Calculated properties

| Formula | System | Theory | Remark | Thermodynamic threshold energy at 0 K [eV] |
|---|---|---|---|---|
| the gas-phase dissociative ionization e⁻ + InMe2(NCO) → InMe(NCO) + CH3⁺ + 2 e⁻ | - | PBE0-D3(BJ)//ωB97X-D3(BJ) | not checked against measurements | 12.56 |
| gas-phase dissociative electron attachment e⁻ + GaMe(OH) → Ga(OH) + CH3⁻ | - | B2GP-PLYP-D3(BJ)//ωB97X-D3(BJ) | not checked against measurements | 0.92 |
| gas-phase ion-pair formation e⁻ + MoCl5(SMe2) → MoCl5⁻ + Me2S⁺ + e⁻ | - | B2GP-PLYP-D3(BJ)//ωB97X-D3(BJ) | not checked against measurements | 5.53 |
| gas-phase dissociative ionization e⁻ + AcOnBu → CH3CH2CH2CH2OCO⁺ + CH3 + 2 e⁻ | parent molecule: butyl acetate | r²SCAN-D4//ωB97X-D3(BJ) | - | 10.59 |
| gas-phase negative ion formation via e⁻ + MoS3 → MoS2 + S⁻ | - | CCSD(T)//ωB97X-D3(BJ) | not checked against measurements; some of this molecule's thresholds have a large triples correction | 2.30 |
| the gas-phase dissociative ionization e⁻ + SnH3I → SnH3 + I⁺ + 2 e⁻ | - | r²SCAN-D4//ωB97X-D3(BJ) | not checked against measurements | 13.10 |
| gas-phase negative ion formation via e⁻ + CBrI2 → CBrI + I⁻ | - | ωB97M-V//ωB97X-D3(BJ) | not checked against measurements | -1.16 |
| electron-impact fragmentation of CF3CN gas into the positive ion CF3⁺ and the negative ion CN⁻ | parent molecule: trifluoroacetonitrile | PBE0-D3(BJ)//ωB97X-D3(BJ) | not checked against measurements | 10.05 |
| the gas-phase dissociative ionization e⁻ + BCl3(thf) → BCl3⁺ + THF + 2 e⁻ | thf: tetrahydrofuran | PBE0-D3(BJ)//ωB97X-D3(BJ) | not checked against measurements | 11.94 |
| gas-phase negative ion formation via e⁻ + TeO2Cl2 → TeO2Cl + Cl⁻ | - | ωB97M-V//ωB97X-D3(BJ) | not checked against measurements | -1.39 |
| gas-phase dissociative ionization e⁻ + GaEt3 → GaEt2⁺ + C2H5 + 2 e⁻ | - | r²SCAN-D4//ωB97X-D3(BJ) | not checked against measurements | 8.56 |
| gas-phase dissociative electron attachment e⁻ + ZnH(NEtMe) → ZnH + NEtMe⁻ | - | B2GP-PLYP-D3(BJ)//ωB97X-D3(BJ) | not checked against measurements | 2.47 |
| gas-phase dissociative electron attachment e⁻ + Ni(PMe3) → Ni⁻ + PMe3 | - | PBE0-D3(BJ)//ωB97X-D3(BJ) | not checked against measurements; the double hybrid and the other functionals disagree; a ground state's spin is unsure | 0.05 |
| reaction CCl2I(g) + e⁻ → CClI⁺(g) + Cl(g) + 2e⁻ | - | PBE0-D3(BJ)//ωB97X-D3(BJ) | not checked against measurements | 11.64 |
| gas-phase ion-pair formation e⁻ + BCl2(Me-amd) → BCl(Me-amd)⁺ + Cl⁻ + e⁻ | Me-amd: N,N'-dimethylacetamidinato | ωB97M-V//ωB97X-D3(BJ) | not checked against measurements | 6.26 |
| the gas-phase dissociative ionization e⁻ + ZnEt(NHMe) → Zn(NHMe)⁺ + C2H5 + 2 e⁻ | - | PBE0-D3(BJ)//ωB97X-D3(BJ) | not checked against measurements; a ground state's spin is unsure | 10.47 |
| the gas-phase ion-pair formation e⁻ + SnCl(OH)3 → SnCl(OH)2⁺ + OH⁻ + e⁻ | - | B2GP-PLYP-D3(BJ)//ωB97X-D3(BJ) | not checked against measurements | 10.21 |
| gas-phase DEA channel TeO(OH)2 + e⁻ → TeO(OH) + OH⁻ | - | PBE0-D3(BJ)//ωB97X-D3(BJ) | not checked against measurements | 1.48 |
| electron-induced cleavage of a free Fe(CO)3(PH3) molecule into neutral Fe(CO)3, the PH3⁺ fragment ion and 2 outgoing electrons | - | PBE0-D3(BJ)//ωB97X-D3(BJ) | not checked against measurements; a ground state's spin is unsure | 10.94 |
| gas-phase dissociative ionization e⁻ + Y(MeCp)2 → Y(MeCp) + MeCp⁺ + 2 e⁻ | - | B2GP-PLYP-D3(BJ)//ωB97X-D3(BJ) | not checked against measurements; a ground state's spin is unsure | 12.07 |
| gas-phase dissociative electron attachment e⁻ + SiMe3(NH2) → SiMe3⁻ + NH2 | - | B2GP-PLYP-D3(BJ)//ωB97X-D3(BJ) | not checked against measurements | 3.81 |
| electron-induced dipolar dissociation of gaseous GaBr2 into Br⁻ and GaBr⁺ | - | PBE0-D3(BJ)//ωB97X-D3(BJ) | not checked against measurements | 7.92 |
| gas-phase dissociative ionization e⁻ + Hguan → CH3CHNHC(N(CH3)2)NCH(CH3)2⁺ + CH3 + 2 e⁻ | parent molecule: N,N'-diisopropyl-N'',N''-dimethylguanidine | B2GP-PLYP-D3(BJ)//ωB97X-D3(BJ) | this method's mean absolute error is over its lab check's limit | 8.84 |
| gas-phase dissociative electron attachment e⁻ + AlMe3(OH2) → AlMe2(OH2)⁻ (as loosely held pieces) + CH3 | - | B2GP-PLYP-D3(BJ)//ωB97X-D3(BJ) | not checked against measurements | 2.85 |